DFT results

Crystal; Case; Functional; Remark; Result
BPSG with an atomic ratio B:P:Si = 3:2:14 (modeled as Si28B6P4O75); one NH3 molecule; rev-vdW-DF2 on r2SCAN+rVV10 geometries; "not checked against measurements; the glass is a bond-switching model; in some cells a lower path may be missing, or the barrier is only a lower bound for its path"; median of E_TS − E_gas for permeation over 5 cells (TS: highest point of the easiest path through the glass, gas: free-gas reference state) 0.44 eV
surface reaction CH3OH_ads → CH2OH_ads + H_ads on IrAl(110), Al/Ir termination; -; optB88-vdW//rev-vdW-DF2; the same calculation in rev-vdW-DF2 missed its lab check; "reaction barrier measured from the adsorbed reactant 0.97 eV; transition-state energy relative to the gas-phase reactant 0.14 eV"
polar orthorhombic (Pca21) HfO2 with Mg on 3.12% of the cation sites and compensating vacancies on 1.56% of the O sites; (111) film at 0% biaxial strain, one quasi-random Hf31MgO63 cell, lowest unconstrained path found for polarization reversal in 32 formula units; HSE06 on r2SCAN+rVV10 geometries; not checked against measurements; polarization reversal barrier 36.1 meV per formula unit
product complex of the gas-phase protolysis RuCp2 + CH3OH → Ru(CH3O)Cp + CpH; singlet; r2SCAN-D4//ωB97X-D3(BJ); not checked against measurements; enthalpy minus the summed enthalpies of the isolated reactants, all at 298 K 111.2 kJ/mol
splitting of CH2C(O)CHNC* into co-products CH2C(CH)O* and CN* on the (111) face of copper; -; RPBE//rev-vdW-DF2; -; reaction barrier measured from the adsorbed reactant 1.15 eV
beta-trisilicon tetranitride; nitrogen monovacancy (V_N), 6h N site, charge +1, no free-carrier scattering, 1e20 defects/cm³, averaged over directions; r2SCAN + T-matrix and Boltzmann transport; "this method missed its lab check on dopants that give free carriers; the defect's scattering is probably a little low; this method makes the pure crystal's conductivity far too high; a defect's relative effect may be much too large; a lower structure may have been missed; this charge state may not be the stable one"; reduction in lattice thermal conductivity at 300 K 57 %
gas-phase bond fission of GeF2Br2 yielding GeF2Br + Br; -; PBE0-D3(BJ)//ωB97X-D3(BJ); not checked against measurements; bond strength (BDE, 0 K) 3.23 eV
silicon-doped, cation-deficient AlN, hexagonal BN-like polymorph with planarity enforced, 6.25% dopant and 2.08% compensating vacancies on cation sites; stress-free, one quasi-random Al44Si3N48 cell; DFT-LDA; not checked against measurements; relative energy with respect to the wurtzite phase 178.5 meV per formula unit
the gas-phase protolysis SiCl4 + HN(CH3)2 → SiCl3N(CH3)2 + HCl; -; CCSD(T)//ωB97X-D3(BJ); the same calculation in ωB97M-V missed its lab check on activation energies; activation enthalpy at 298 K relative to the separated reactants on the singlet surface 33.2 kJ/mol
otherwise H-terminated Si(110); band of the antisymmetric deformation of SiH3 bonded to Ge (2 modes per cell) at the reacting site before the step SiH3* → SiH* + H2(g) (at two bonded surface atoms (Ge-SiH3 and Ge-H)), 1.3 nm² cell; r2SCAN+rVV10; -; "lowest harmonic normal-mode frequency within the band 936 1/cm; ω_harm (highest mode of the band) 945 1/cm"
free-standing (101) slab of polar orthorhombic (Pca21) HfO2 with 8 cation layers; polar axis c, in-plane lattice relaxed, with areas as cut, with 1 × (OH⁻ added on the positive face and H⁺ added on the negative face) per 36 Å² cell; PBEsol on r2SCAN+rVV10 geometries; "not checked against measurements; sensitive to the arrangement of H"; vacuum level (VL) offset of the +P face with respect to the −P face 0.00 eV
fluorine-passivated β-Ga2O3(010) with 11.6 fluorine atoms per nm²; reaction Ga* + 3 F* + 2 iPrOH(g) → Ga vacancy + GaF(OiPr)2(g) + 2 HF(g) at a top Ga atom (originally bonded to 3 F and 2 O), 1.37 nm² cell; r2SCAN+rVV10; "this method missed its lab check on which materials etch; the surface is metastable, as it has a lower form"; energy of the overall reaction per atom removed 5.33 eV
amorphous multicomponent oxide with In, Ga and Zn cations in a mole ratio of 1:2:1; "Zn atom (bonded to 4 O; 3.60 Å from the defect) at interstitial H (charge -1; as a hydroxyl; nearest metals Zn at 2.3 Å, Zn at 2.4 Å, Ga at 2.5 Å, In at 2.7 Å and In at 3.0 Å)"; r2SCAN meta-GGA; "such values missed their lab check; a learned potential made the glass; metals trap two of the electrons, and in HSE06 such forms are almost never as stable as charge +1"; "electric quadrupole interaction constant C_Q(⁶⁷Zn) 22.5 MHz; quadrupolar asymmetry 0.70"
In2O3 in the amorphous phase; "In atom (bonded to 6 O; 3.51 Å from the defect) at interstitial H (charge -1; as a hydroxyl; nearest metals In at 2.6 Å, In at 2.7 Å, In at 2.8 Å, In at 2.8 Å and In at 3.1 Å)"; HSE06 on r2SCAN geometries; "such values missed their lab check, which had only other elements; a learned potential made the glass; it may ionize in a larger cell; metals trap two of the electrons, and in HSE06 such forms are almost never as stable as charge +1; includes a lasting rearrangement of the glass"; C_Q(¹¹⁵In) 212 MHz
bare C54-TiSi2(001); C atom (bonded to 3 H and Pt, and to Ti of the surface) of intact adsorbed Pt(MeCp)Me3, coverage 0.64 per nm²; PBEsol ΔSCF on r2SCAN+rVV10 geometries; "its lab check passed, but had no case like this; the thin slab distorts; the surface is metastable, as it has a lower form; partly dissociated, with a bond stretched by over 18%; at best metastable, as a reacted form is lower"; C 1s core-electron binding energy (CEBE) from E_F on a scale anchored to one measured line 284.47 eV
gas-phase reaction SiH3Cl + HF → SiH2FCl + H2; -; CCSD(T)//PBE0-D3(BJ); -; 298 K reaction enthalpy -126.6 kJ/mol